Simulation summary

ZrCu8 in I4/mmm by EAM (force field) -> shear modulus (Hill average) 38.07 GPa, Young's modulus (Hill average) 102.1 GPa, elastic constant C11 182.7 GPa, elastic constant C12 51.64 GPa, elastic constant C13 93.12 GPa, elastic constant C33 124.4 GPa
NiCo$_5$Al$_2$ in I4/mmm by r2SCAN -> density of states within about 0.2 eV of the Fermi level 0.485 states/eV per atom, spin polarisation near the Fermi level -53.82 %, largest spin moment on one atom 1.593 μB, orbital moment of the most magnetic element 0.063 μB
ZnSr$_3$Sb$_2$O$_9$ in P$\bar{3}$m1 by LDA -> computed band gap 0.50 eV
TiLa$_2$N$_2$Se$_2$ in I4/mmm by r2SCAN -> volume 18.9 Å³/atom
ScPS4 in P-1, -2.25% biaxial strain in the (001) plane, other dimensions held by r²SCAN+D3(BJ) -> mean distance to the nearest neighbour 2.111 Å, shortest distance from P to its first shell of neighbours 1.988 Å, longest distance from P to its first shell of neighbours 2.052 Å
Pt$_4$Hf$_3$ in I4/mmm, using the Ta$_3$Pt$_4$ cell parameters by MGGAC -> computed band gap 0.00 eV
Zn$_2$Hg$_2$MgTe$_5$ in C222 by HSE06 -> volume 32.4 Å³/atom
Pb2Hg2STe3 in P3m1 by LAK (remark: doubtful: the gap is so narrow that the bands may be crossed or inverted) -> computed smallest direct gap 0.240 eV